| Formula | Space group | System | Method | Remark | (001) out-of-plane strain [%] |
|---|---|---|---|---|---|
| CHf3N3V | I4mm | -0.5% biaxial strain in the (001) plane | PBE | doubtful | 0.277 |
| Co6NbW | P4/mmm | +3.6% biaxial strain in the (001) plane | r²SCAN | - | -3.331 |
| Cd2SSe | P-4m2 | -1.2% biaxial strain in the (001) plane | PBE | - | 1.657 |
| BiCu6In | Pmm2 | +3% biaxial strain in the (001) plane | PBE | - | -4.057 |
| tetragonal BiIO | P4/nmm | +0.8% biaxial strain in the (001) plane | PBE+D3(BJ) | - | -0.917 |
| anatase (O2Ti) | - | +3% biaxial strain in the (001) plane | PBEsol | - | -3.917 |
| HfTiO4 | I-4m2 | -1% biaxial strain in the (001) plane | PBEsol | - | 1.410 |
| Al4Co15 | P4/mmm | -2% biaxial strain in the (001) plane | PBEsol | - | 3.725 |
| As4CZr4 | I4/mmm | +3% biaxial strain in the (001) plane | PBEsol | - | -3.805 |
| N11Si6Y3 | P4bm | -0.5% biaxial strain in the (001) plane | PBEsol | - | 0.178 |
| Co2FeMnNi2Pt2 | P4/mmm | +2.4% biaxial strain in the (001) plane | PBE | - | -3.221 |
| AlNaTe2 | I4/mcm | -1.5% biaxial strain in the (001) plane | PBEsol | - | 0.441 |
| N2NbTi | P4/mmm | -2.4% biaxial strain in the (001) plane | PBEsol | - | 1.138 |
| Ca2Cu6P5 | I4/mmm | -1% biaxial strain in the (001) plane | PBE | doubtful | 0.917 |
| KLaSn2O6 | P4/mmm | +2.4% biaxial strain in the (001) plane | r²SCAN | - | -1.333 |
| Pb5STe4 | I4/mmm | +1.5% biaxial strain in the (001) plane | PBE | - | -0.226 |
| NbPS4 | I-4 | +1% biaxial strain in the (001) plane | PBEsol | - | -1.053 |
| PbSiGe2 | P-4m2 | +1% biaxial strain in the (001) plane | r²SCAN | - | -0.857 |
| Cs2HgO2 | I4/mmm | +1% biaxial strain in the (001) plane | PBE | - | -0.632 |
| TiMoN | I-4m2 | -1.6% biaxial strain in the (001) plane | r²SCAN | - | 1.622 |
| HfO6Sr2Ti | Amm2 | -1.5% biaxial strain in the (001) plane | r²SCAN | - | 1.147 |
| Ruddlesden-Popper Ba3S7Zr2 | I4/mmm | -1.6% biaxial strain in the (001) plane | PBE | - | 0.961 |
| Cu2Sb-type Mn2Sb | - | -0.8% biaxial strain in the (001) plane | PBE | - | 0.494 |
| O6SnSr2Zr | P4/m | +1% biaxial strain in the (001) plane | PBEsol | - | -0.594 |
| Cu2GaMnSe4 | I-4 | +0.8% biaxial strain in the (001) plane | PBE | - | -1.057 |
| AuBr | P42/ncm | +1.2% biaxial strain in the (001) plane | PBE+D3(BJ) | - | -1.564 |
| Ge5SiN8 | I-4 | -3% biaxial strain in the (001) plane | PBE | - | 3.333 |
| CdMg2S4Zn | I-42m | +1.2% biaxial strain in the (001) plane | PBE | - | -1.676 |
| AlGaP2 | P-4m2 | -0.5% biaxial strain in the (001) plane | PBE | - | 0.462 |
| Mg4MnO5 | I4/mmm | +2% biaxial strain in the (001) plane | PBEsol | - | -1.448 |
| β-tin-type InSb | I-4m2 | -0.5% biaxial strain in the (001) plane | r²SCAN | - | 0.386 |
| CuAu-I ordered As2GaIn | P-4m2 | -0.8% biaxial strain in the (001) plane | r²SCAN | - | 0.763 |